DFT results

Compound & Case & Theory & Remark & Effective correlation energy U (charge -1) [eV] \\
\hline
near-interface oxygen interstitial in SiO2/4H-SiC(11-20) & 1.1 Å into the 4H-SiC from interface 2, bonded to 2 Si at charge 0, bonded to 2 Si at charge -2 & r2SCAN meta-GGA & one site in one model; its rebonding leaves an atom further out short of a bond; the defect moves or rebonds away from this site; not converged with the cell's size; its depth differs with its charge; the same calculation in HSE06 missed its lab check & 0.81 \\